monoclinic ordered GaAs0.875Sb0.125 (space group Pm, No. 6), neutral As(Ga) defect (site 4 of 8), 32-atom cell, from the pure elements; r²SCAN; ΔEf 2.23 eV
orthorhombic CuInTe2 (copper indium telluride) (space group Pmn21, No. 31), neutral Cu(i) defect, 32-atom cell, from the pure elements; MACE-MPA-0 (machine-learned potential); ΔEf 0.66 eV
Hf3SiC (space group Cmcm), neutral O interstitial, 30-atom cell, from the pure elements; GGA-PBEsol; ΔEf -3.69 eV
tetragonal Y3TaPt12 (space group P4/mmm, No. 123), neutral Pt(Y) defect (site 2 of 2), 32-atom cell, from the pure elements; PET-OMAD-S (machine-learned potential); ΔEf 4.17 eV
tetragonal Mn2Fe9Co5 (space group P4/mmm, No. 123), neutral V(Co) defect (site 3 of 3), 32-atom cell, from the pure elements; r²SCAN; ΔEf 2.10 eV
rhombohedral CsInBr3 (space group R-3, No. 148), neutral In(i) defect, 30-atom cell, from the pure elements; HSE (remark: doubtful: it includes the strain energy of another functional's geometry); ΔEf 1.33 eV
rhombohedral La3Ru2 (space group R-3c, No. 167), neutral H(i) defect, 30-atom cell, La-rich; HSE (remark: doubtful: it includes the strain energy of another functional's geometry); ΔEf -0.32 eV
triclinic ordered InP0.75Sb0.25 (space group P1, No. 1), neutral V(In) defect (site 3 of 4), 32-atom cell, from the pure elements; MS-PBEl (remark: doubtful: it includes the strain energy of another functional's geometry); ΔEf 2.24 eV
hexagonal CaPt2 (space group P63/mmc, No. 194), neutral B(i) defect, 36-atom cell, Pt-rich; OFR2 (remark: doubtful: it includes the strain energy of another functional's geometry); ΔEf 0.81 eV
tetragonal Rb2KMnF6 (space group I4/m, No. 87), neutral V(Rb) defect, 30-atom cell, from the pure elements; r²SCAN; ΔEf 3.89 eV
CsAgCl3 (space group I4/mmm), neutral Cl vacancy (5-fold site), 40-atom cell, from the pure elements; r²SCAN (remark: doubtful); ΔEf 0.80 eV
trigonal MgCdZn4O6 (space group P3, No. 143), neutral Cd(i) defect, 36-atom cell, from the pure elements; GGA-PBEsol; ΔEf 3.69 eV
orthorhombic ordered In0.375Ga0.625P0.625As0.375 (space group Pmm2, No. 25), neutral V(As) defect (next to 2 Ga and 2 In), 32-atom cell, from the pure elements; GGA-PBEsol; ΔEf 2.04 eV
hexagonal Pt2BiSb (space group P-6m2, No. 187), neutral V(Bi) defect, 32-atom cell, from the pure elements; HSE (remark: doubtful: it includes the strain energy of another functional's geometry); ΔEf 2.05 eV
monoclinic Al6P3AsSb2 (space group Pm, No. 6), neutral As(Sb) defect (site 1 of 2), 24-atom cell, from the pure elements; r²SCAN; ΔEf -0.82 eV
tetragonal V2PdCu (space group P4/mmm, No. 123), neutral Pd(V) defect, 32-atom cell, from the pure elements; r²SCAN; ΔEf -0.11 eV